{"formula": "CaC4O4 (calcium squarate)", "sg": "I4_1/amd, #141", "case": "+1.6% uniaxial strain along [100]", "xc": "PBEsol", "remark": "doubtful", "mh* (harmonic average over directions) [m_0]": 2.887}
{"formula": "PbZrO3 (lead zirconate)", "sg": "Amm2, #38", "case": "+1.5% uniaxial strain along [001]", "xc": "r2SCAN", "mh* (harmonic average over directions) [m_0]": 0.622, "strain energy per atom [meV/atom]": 1.411, "uniaxial stress (+ tensile, − compressive) [GPa]": 2.034}
{"formula": "RbK4CuSb2", "sg": "R-3m", "xc": "AM05", "mh* (harmonic average over directions) [m_0]": 0.867}
{"formula": "wurtz-kesterite Li2S4SnZn", "xc": "PBEsol+U", "mh* (harmonic average over directions) [m_0]": 0.742}
{"formula": "C6H7N3O3", "sg": "P2_1/c, #14", "xc": "N12", "remark": "doubtful", "mh* (harmonic average over directions) [m_0]": 5.578}
{"formula": "ordered In0.2Sc0.8N", "sg": "I4/m, #87", "case": "+0.75% biaxial strain in the (001) plane", "xc": "r2SCAN", "mh* (harmonic average over directions) [m_0]": 0.448, "strain energy per atom [meV/atom]": 1.476, "half-trace of the in-plane stress tensor (compression negative) [GPa]": 2.951}
{"formula": "C6H6BIO2", "sg": "P-1, #2", "xc": "rVV10", "remark": "doubtful", "mh* (harmonic average over directions) [m_0]": 3.533}
{"formula": "CH8N4O4Te", "sg": "P-1, #2", "case": "-2% biaxial strain in the (100) plane", "xc": "r2SCAN+D3(BJ)", "mh* (harmonic average over directions) [m_0]": 2.799, "strain energy per atom [meV/atom]": 0.042, "half-trace of the in-plane stress tensor (compression negative) [GPa]": -0.131}
{"formula": "Hg2SiSe4", "sg": "I-42m", "xc": "SG4", "remark": "doubtful", "mh* (harmonic average over directions) [m_0]": 0.222}
{"formula": "Mo2ReS8V", "sg": "Imm2, #44", "xc": "rev-vdW-DF2", "mh* (harmonic average over directions) [m_0]": 0.887}
{"formula": "BrCl4InK4", "sg": "Cm, #8", "case": "+2.4% biaxial strain in the (001) plane", "xc": "AM05", "mh* (harmonic average over directions) [m_0]": 1.091}
{"formula": "Cl4Cs2I2Te", "sg": "I4/m, #87", "xc": "PBEsol", "mh* (harmonic average over directions) [m_0]": 2.450, "Voigt–Reuss–Hill shear modulus [GPa]": 5.17, "Young's modulus E in the Hill approximation [GPa]": 13.42, "elastic stiffness c11 [GPa]": 19.44, "elastic stiffness c12 [GPa]": 7.36}